DFT results

Calculations on Hg8S3Se5 (R3m) with HSE06 yield a formation energy of -0.28 eV/atom.

Calculations on Mg2SeTe (I-42d) with GW (G0W0 from r2SCAN) yield a calculated smallest direct gap of 3.962 eV.

With AM05, we obtain for Pb3SnSTe3 (R3m, rhombohedral) (under uniaxial strain of -1% in the [0001] direction) a cell volume per atom of 30.8 A^3/atom.

Calculations on CuSn4 intermetallic (Ccce, orthorhombic) (under uniaxial strain of +2% in the [010] direction) with r²SCAN yield a density of electronic states g(E) within roughly 0.2 eV on either side of the Fermi level of 0.403 states/eV per atom and a σ_uniaxial (tensile > 0) of -0.281 GPa.

Calculations on HfTaIn4 intermetallic (P4/mmm, tetragonal) with PBEsol yield a formation energy of -0.03 eV/atom.

Calculations on ordered Ge0.75Sn0.25 (P3m1, trigonal) with TM (remark: doubtful: the cell isn't fully relaxed) yield a cell volume per atom of 25.0 A^3/atom.

Calculations on Ga2AlP2As (I-4m2, tetragonal) (-0.75% equibiaxial strain in (001)) with r2SCAN-L yield a calculated smallest direct gap of 1.702 eV.

Calculations on 15R-silicon carbide (under uniaxial strain of -0.8% in the [11-20] direction) with HSE06 yield an average Poisson strain of 0.116 %.